Computed values

Formula; System; Theory; Remark; Contact hyperfine parameter for O-17 [MHz]; ¹⁷O hyperfine tensor eigenvalue closest to zero [MHz]; Oxygen-17 principal hyperfine parameter A of intermediate magnitude [MHz]; ¹⁷O hyperfine principal value (largest in magnitude) [MHz]
InGaZnO4 in a low-density amorphous state at 4.75 g/cm³; "O atom (neighbours Ga at 1.84 Å (which has 3 O), Ga at 1.85 Å (4 O), Ga at 1.95 Å (4 O); 2.67 Å from the defect) at an O vacancy (charge +1; the missing O was bonded to 2 In and 1 Ga; nearest metals In at 1.6 Å, Ga at 1.9 Å, Zn at 2.5 Å, In at 2.8 Å and Ga at 3.0 Å)"; LAK on r²SCAN geometries; "not checked against measurements; a learned potential made the glass; this form is never the stable one in HSE06"; -30.6; -19.9; -20.4; -51.4